Calculated properties

ωB97M-V//ωB97X-D3(BJ) predicts that gaseous W(OH)3 (name: trihydroxotungsten) (remark: not checked against measurements; a ground state's spin is unsure) has a vertical ionization energy of 7.68 eV, an adiabatic ionization energy of 6.21 eV, a vertical electron affinity of 0.67 eV and an adiabatic electron affinity of 0.84 eV. r2SCAN-D4//ωB97X-D3(BJ) gives gaseous Ti(vinyl)Cl3 (name: trichloro(vinyl)titanium) (remark: not checked against measurements) a vertical ionization energy of 10.23 eV, an adiabatic ionization energy (the cation is rearranged) of 9.10 eV, a vertical electron affinity of 1.66 eV, an adiabatic electron affinity of 2.09 eV and an anion vertical detachment energy of 2.40 eV. ωB97M-V//ωB97X-D3(BJ) gives gaseous SnH2(iPr) (name: dihydrido(isopropyl)tin) (remark: not checked against measurements) a vertical ionization energy of 7.64 eV, an adiabatic ionization energy of 6.90 eV, a vertical electron affinity of 1.19 eV, an adiabatic electron affinity of 1.79 eV and an anion vertical detachment energy of 2.19 eV. ωB97M-V//ωB97X-D3(BJ) gives gaseous MoCl5(OMe2) (name: pentachloro(dimethyl ether)molybdenum) (remark: not checked against measurements; far from the other functionals) a vertical ionization energy of 9.10 eV, an adiabatic ionization energy of 8.93 eV, an adiabatic electron affinity of 4.15 eV and an anion vertical detachment energy of 4.31 eV. r2SCAN-D4//ωB97X-D3(BJ) predicts that gaseous GeMe3(CH2tBu) (name: trimethyl(neopentyl)germane) (remark: not checked against measurements) has a vertical ionization energy of 9.00 eV and an adiabatic ionization energy of 8.16 eV. r2SCAN-D4//ωB97X-D3(BJ) predicts that gaseous ZrCl (name: zirconium monochloride) (remark: a ground state's spin is unsure) has a vertical ionization energy of 6.79 eV. ωB97M-V//ωB97X-D3(BJ) predicts that gaseous HfF2Cl2 (name: dichlorodifluorohafnium) (remark: not checked against measurements) has a vertical ionization energy of 12.30 eV, an adiabatic ionization energy of 11.57 eV, an adiabatic electron affinity of 0.83 eV and an anion vertical detachment energy of 2.32 eV. B2GP-PLYP-D3(BJ)//ωB97X-D3(BJ) predicts that gaseous TaFCl2 (name: dichlorofluorotantalum) (remark: not checked against measurements; a ground state's spin is unsure) has a vertical ionization energy of 7.80 eV, an adiabatic ionization energy of 7.69 eV, a vertical electron affinity of 1.04 eV and an adiabatic electron affinity of 1.20 eV. CCSD(T)//ωB97X-D3(BJ) predicts that gaseous GeF(OH) (name: fluoro(hydroxo)germanium) (remark: not checked against measurements) has a vertical ionization energy of 11.26 eV, an adiabatic ionization energy of 10.65 eV, a vertical electron affinity of 0.17 eV, an adiabatic electron affinity of 0.36 eV and an anion vertical detachment energy of 0.56 eV. B2GP-PLYP-D3(BJ)//ωB97X-D3(BJ) gives gaseous VEtCl3 (name: trichloro(ethyl)vanadium) (remark: not checked against measurements; spin-contaminated) a vertical ionization energy of 8.05 eV, an adiabatic ionization energy of 7.85 eV, a vertical electron affinity of 2.80 eV, an adiabatic electron affinity of 3.29 eV and an anion vertical detachment energy of 3.96 eV. ωB97M-V//ωB97X-D3(BJ) predicts that gaseous InMe2(SiCl3) (name: dimethyl(trichlorosilyl)indium) (remark: not checked against measurements) has a vertical ionization energy of 9.11 eV, an adiabatic ionization energy of 8.24 eV, a vertical electron affinity of 0.58 eV, an adiabatic electron affinity of 1.29 eV and an anion vertical detachment energy of 2.12 eV. CCSD(T)//ωB97X-D3(BJ) predicts that gaseous AlH(NHtBu) (name: (tert-butylamido)hydridoaluminium) (remark: not checked against measurements) has a vertical ionization energy of 7.38 eV, an adiabatic ionization energy of 6.23 eV, a vertical electron affinity of 0.68 eV, an adiabatic electron affinity of 1.09 eV and an anion vertical detachment energy of 1.39 eV.